Calculated properties

Task: estimate the r2SCAN result for Ti3PdN (titanium palladium nitride) (space group Pm-3m, cubic).
Answer: average Bader charge of Ti 1.44 e, average Bader charge of Pd -2.27 e and average Bader charge of N -2.04 e

Task: estimate the r²SCAN+rVV10 result for C15H14F2O3S (space group P-1, triclinic).
Answer: average Bader charge of C 0.08 e, average Bader charge of H 0.07 e, average Bader charge of O -1.33 e, average Bader charge of S 3.25 e and average Bader charge of F -0.69 e